cleavage of the Si–O bond of Si(OH)3-OH by F⁻ in water, no additional explicit waters, 1 M etchant, associative pathway by LC-ωPBE-D3(BJ)/SMD//B3LYP-D4 (remark: this method missed its lab check; with so few waters the barrier may be far off) → Gibbs energy barrier at 25 °C (largest rise from the reactants or any minimum reached first) 65.3 kJ/mol, log10 of the Eyring rate per bond in s⁻¹ (25 °C, 1 mol/L of etchant) 1.3
amorphous In-Ga-Zn oxide (In:Ga:Zn = 5:1:6), O atom (neighbours Ga at 1.83 Å (which has 4 O), Zn at 1.98 Å (5 O), In at 2.14 Å (6 O), Zn at 2.35 Å (5 O)), defect-free, quenched sample 5, 1 eV broadening, energy scale calibrated to ZnO's measured peak by r2SCAN with half a core hole (remark: such values missed their lab check; a learned potential made the glass) → onset of the O K-edge absorption (where the cross-section reaches 0.25 Mb) 531.99 eV, centroid of the O K-edge absorption (over 528 to 548 eV) 538.83 eV, peak energy of the O K-edge absorption (1st of 2 peaks) 535.5 eV, peak energy of the O K-edge absorption (2nd of 2 peaks) 538.0 eV